According to r2SCAN+rVV10, InSbSe<sub>3</sub> (space group P2<sub>1</sub>/m, no. 11) has a formation energy of -0.5 eV/atom.